Computed values

According to DFT (r2SCAN), the (110) surface of Ti4TaC4 in I4/m (ending in half a plane of Ta over TiC) has an outward shift δz of outer Ta atoms with respect to mid-slab of -0.19 Å.